First-principles data

crystal & system & functional & average Bader charge per Dy atom [e] & average Bader charge per Zr atom [e] & average Bader charge per O atom [e] \\
\hline
antipolar orthorhombic (Pbca) ZrO2 doped with 6.25 cat.% Dy, charge-compensated by oxygen vacancies on 1.56% of the O sites & 0 GPa, Zr30Dy2O63 quasirandom supercell, single configuration & r2SCAN+rVV10 & 2.19 & 2.69 & -1.35 \\